Calculations on rutile tin dioxide (P4_2/mnm, tetragonal) (relaxation time approximation (RTA), T = 300 K) with HSE06 (partly with r2SCAN force constants) + Boltzmann transport (3- and 4-phonon and isotope scattering) yield a phonon frequency (below which 10% of the heat is carried) of 0.80 THz, a phonon frequency (below which 50% of the heat is carried) of 3.1 THz and a phonon frequency (below which 90% of the heat is carried) of 7.3 THz.
With HSE06 (partly with r2SCAN force constants) + T-matrix and Boltzmann transport, we obtain for Hf at the C position in 3C-silicon carbide (F-43m, cubic) (neutral, off-site Hf, vacancy–interstitial-like, defect concentration 1×10²⁰ cm⁻³, 300 K, RTA) (remark: the same calculation in r2SCAN missed its lab check; may not be converged in the phonon mesh; from a small supercell, whose images affect the defect strongly) a phonon frequency (below which 50% of the heat is carried) of 1.9 THz and a phonon mean free path (below which 50% of the heat is carried) of 710 nm.
Calculations on Sn at the Al position in w-aluminum nitride (q = -1, defect density 1×10²⁰ cm⁻³, RTA at 300 K, without phonon-carrier scattering) with r2SCAN + T-matrix and Boltzmann transport (remark: this method missed its lab check on dopants that give free carriers; the defect's scattering is probably a little low) yield a phonon frequency (below which 50% of the heat is carried) of 6.5 THz and a phonon mean free path (below which 50% of the heat is carried) of 47 nm.
Calculations on Zn at the Be position in wurtzite beryllium oxide (P6_3mc, hexagonal) (q = -2, defect density 1×10²⁰ cm⁻³, RTA at 300 K, without phonon-carrier scattering) with HSE06 (partly with r2SCAN force constants) + T-matrix and Boltzmann transport (remark: the same calculation in r2SCAN missed its lab check on dopants that give free carriers; the defect's scattering is probably a little low) yield a phonon frequency (below which 50% of the heat is carried) of 8.9 THz and a phonon mean free path (below which 50% of the heat is carried) of 29 nm.
Calculations on the Si interstitial in B3 aluminum arsenide (q = +2, defect density 1×10²⁰ cm⁻³, RTA at 300 K, without phonon-carrier scattering) with HSE06 (partly with r2SCAN force constants) + T-matrix and Boltzmann transport (remark: the same calculation in r2SCAN missed its lab check on dopants that give free carriers; the defect's scattering is probably a little low) yield a phonon frequency (below which 50% of the heat is carried) of 2.1 THz and a phonon mean free path (below which 50% of the heat is carried) of 170 nm.
Calculations on the F interstitial in magnesium oxide (MgO) (Fm-3m, cubic) (q = -1, defect density 1×10²⁰ cm⁻³, RTA at 300 K, without phonon-carrier scattering) with PBEsol (partly with r2SCAN force constants) + T-matrix and Boltzmann transport (remark: the same calculation in r2SCAN missed its lab check on dopants that give free carriers; the defect's scattering is probably a little low; may not be converged in the phonon mesh) yield a phonon frequency (below which 50% of the heat is carried) of 6.6 THz and a phonon mean free path (below which 50% of the heat is carried) of 24 nm.
Calculations on a vacancy on O's site in wurtzite zinc oxide (neutral defects, 1 × 10²⁰ cm⁻³, 300 K, RTA) with r2SCAN + T-matrix and Boltzmann transport (remark: this method missed its lab check; a lower structure may have been missed; this charge state may not be the stable one) yield a phonon frequency (below which 50% of the heat is carried) of 1.8 THz and a phonon mean free path (below which 50% of the heat is carried) of 130 nm.
With PBEsol (partly with r2SCAN force constants) + T-matrix and Boltzmann transport, we obtain for substitutional Bi in germanium-I (q = +1, defect density 1×10²⁰ cm⁻³, RTA at 300 K, without phonon-carrier scattering) (remark: the same calculation in r2SCAN missed its lab check on dopants that give free carriers; the host's gap nearly or wholly closes in this functional) a phonon frequency (below which 50% of the heat is carried) of 0.94 THz and a phonon mean free path (below which 50% of the heat is carried) of 630 nm.
Calculations on Sn at the B position in cubic boron phosphide (q = +1, defect density 1×10²⁰ cm⁻³, RTA at 300 K, without phonon-carrier scattering) with HSE06 (partly with r2SCAN force constants) + T-matrix and Boltzmann transport (remark: the same calculation in r2SCAN missed its lab check on dopants that give free carriers; from a small supercell, whose images affect the defect strongly) yield a phonon frequency (below which 50% of the heat is carried) of 6.1 THz and a phonon mean free path (below which 50% of the heat is carried) of 94 nm.
Calculations on the Cu interstitial in cubic gallium arsenide (q = +1, defect density 1×10²⁰ cm⁻³, RTA at 300 K, without phonon-carrier scattering) with HSE06 (partly with r2SCAN force constants) + T-matrix and Boltzmann transport (remark: the same calculation in r2SCAN missed its lab check on dopants that give free carriers; the defect's scattering is probably a little low; rough, as it relaxed to another structure than r2SCAN's; that move may be an artifact of one k-point) yield a phonon frequency (below which 50% of the heat is carried) of 1.8 THz and a phonon mean free path (below which 50% of the heat is carried) of 110 nm.
Calculations on interstitial H in α-Al2O3 (R-3c) (charge +1, no free-carrier scattering, 1e20 defects/cm³, 300 K, relaxation-time approximation) with PBEsol (partly with r2SCAN force constants) + T-matrix and Boltzmann transport (remark: the same calculation in r2SCAN missed its lab check on dopants that give free carriers; the defect's scattering is probably a little low) yield a phonon frequency (below which 50% of the heat is carried) of 4.6 THz and a phonon mean free path (below which 50% of the heat is carried) of 52 nm.
Calculations on B on In's site in bixbyite In2O3 (Ia-3) (C2-symmetric In site, neutral, B relaxed off the site, like an interstitial beside a vacancy, 1e20 defects/cm³, 300 K, relaxation-time approximation) with HSE06 (partly with r2SCAN force constants) + T-matrix and Boltzmann transport (remark: the same calculation in r2SCAN missed its lab check) yield a phonon frequency (below which 50% of the heat is carried) of 1.2 THz and a phonon mean free path (below which 50% of the heat is carried) of 160 nm.
With HSE06 (partly with r2SCAN force constants) + T-matrix and Boltzmann transport, we obtain for Se at the N position in beta-silicon nitride (RTA solution at T = 300 K, free-carrier scattering omitted, 1x10^20 defects per cm^3 at threefold-axis N sites (2c), net charge +1 each) (remark: the same calculation in r2SCAN missed its lab check on dopants that give free carriers; the defect's scattering is probably a little low; this method makes the pure crystal's conductivity far too high) a phonon frequency (below which 50% of the heat is carried) of 4.2 THz and a phonon mean free path (below which 50% of the heat is carried) of 110 nm.
With HSE06 (partly with r2SCAN force constants) + T-matrix and Boltzmann transport, we obtain for substitutional B in diamond cubic silicon (q = -1, defect density 1×10²⁰ cm⁻³, RTA at 300 K, without phonon-carrier scattering) (remark: the same calculation in r2SCAN missed its lab check on dopants that give free carriers) a phonon frequency (below which 50% of the heat is carried) of 2.1 THz and a phonon mean free path (below which 50% of the heat is carried) of 1100 nm.
Calculations on Hf at the Zn position in indium gallium zinc oxide (ZnInGaO4) (R3m, rhombohedral) (ordered host, 1×10²⁰ defects per cm³ in charge state +2, at 300 K, within the RTA, excluding free-carrier scattering) with r2SCAN + T-matrix and Boltzmann transport (remark: this method missed its lab check on dopants that give free carriers; the defect's scattering is probably a little low; the real, disordered material conducts heat much less well) yield a phonon frequency (below which 50% of the heat is carried) of 1.3 THz and a phonon mean free path (below which 50% of the heat is carried) of 240 nm.
Calculations on substitutional Na in cubic diamond (carbon) (neutral defect with 3 unpaired electrons, concentration 1 × 10²⁰ cm⁻³, T = 300 K, RTA) with PBEsol (partly with r2SCAN force constants) + T-matrix and Boltzmann transport (remark: the same calculation in r2SCAN missed its lab check; leaves out scattering by the defect's spin or reorientation; from a small supercell, whose images affect the defect strongly; rough, as a distortion around the defect is nearly unstable) yield a phonon frequency (below which 50% of the heat is carried) of 11 THz and a phonon mean free path (below which 50% of the heat is carried) of 220 nm.